Simulation summary

formula, symmetry, case, theory, remark, result
amorphous SiO2 with 4.1 Si-CH3 per nm², -, "etch step (*O)3Si(CH3) + HF(g) → (*O)2SiF(CH3) + *OH (HF breaking the Si-O back bond), at the Si that starts bonded to O at 1.61, O at 1.64, O at 1.66 and C at 1.84 Å, whose 1.66 Å bond breaks, 1.45 nm² cell", rev-vdW-DF2//r²SCAN+rVV10, not checked against measurements; one patch of a glass that a learned potential made; one site of one small amorphous model, "adsorption energy before reaction (negative if bound) -0.41 eV; reaction energy (from the separated reactants to the product, at the best site found) -1.82 eV"
the reaction Al(EtCp)* → Al* + (EtCp)* on Al-terminated RuAl(100), -, -, harmonic transition-state theory on rev-vdW-DF2, this method missed its lab check on barriers; DFT didn't follow the whole path, "log10 of the forward rate constant in s⁻¹ (200 °C) 9.9; log10 of the forward rate constant in s⁻¹ (300 °C) 10.2; log10 of the forward rate constant in s⁻¹ (400 °C) 10.4; log10 of the backward rate constant in s⁻¹ (300 °C, per site at unit coverages) 6.6; log10 of the reaction probability per collision from the gas (300 °C) -0.1"
the gas-phase reaction WF5I → WF5 + I, -, -, a collision-limit estimate on ωB97M(2)//PBE0-D3(BJ), not checked against measurements, log10 of an upper bound on the high-pressure rate constant in s⁻¹ (200 °C) -1.3; log10 of an upper bound on the high-pressure rate constant in s⁻¹ (300 °C) 1.9; log10 of an upper bound on the high-pressure rate constant in s⁻¹ (400 °C) 4.2
"indium gallium oxide (amorphous, 1 In per 5 Ga)", -, "O atom (bonded to 3 Ga; 3.51 Å from the defect) at an O vacancy (charge +2; the missing O was bonded to 3 Ga; nearest metals Ga at 1.7 Å, Ga at 2.1 Å, Ga at 2.2 Å, Ga at 2.4 Å and Ga at 3.2 Å)", r2SCAN, "not checked against measurements; a learned potential made the glass; without the cell's charged background, about 0.2 eV higher per unit of positive charge; with the core hole its sign may differ", initial-state O 1s binding-energy shift (relative to its element's mean in the defect-free film) 0.22 eV; initial-state O 1s binding-energy shift (relative to the same atom without the defect) 0.20 eV
gaseous LaH(vinyl)2, -, name: hydridodivinyllanthanum, r²SCAN-D4//ωB97X-D3(BJ), not checked against measurements, vertical ionization energy 7.87 eV; adiabatic ionization energy (the cation is rearranged) 4.78 eV; vertical electron affinity 0.50 eV; adiabatic electron affinity 0.58 eV; anion vertical detachment energy 0.67 eV
Zr(OH)2F-OZr(OH)3 cluster model of ZrO2 at the second transition state of Zr–O cleavage by HF(aq) with H3O⁺(aq), -, "3 further explicit waters, etchant at 1 mol/L, its parts already together, a path on which the metal first binds the new group; at this point: 2 H transfers", ωB97M-V/SMD//B3LYP-D4, -, Zr-O Wiberg bond order (bond to the leaving group) 0.91; intrinsic atomic orbital charge on the central Zr 1.90 e; intrinsic atomic orbital charge on the leaving O -0.84 e
nickel monoaluminide, Pm-3m, "gallium on a nickel site at an antiphase domain boundary lying on (110), with a shift of 1/2[1-11], after sliding sideways from the ideal structure", RPBE on r²SCAN geometries, not checked against measurements, "segregation energy (on the site nearest the fault plane, negative if bound) -0.507 eV"
zinc-blende GeSi, F-43m, "Ru on Ge's site, ordered model, neutral, 1e20 defects/cm³", r²SCAN + T-matrix and Boltzmann transport, "this method missed its lab check; the real, disordered material conducts heat much less well", reduction of the lattice thermal conductivity at 300 K 34 %; added thermal resistivity at 300 K 4.0 m K/kW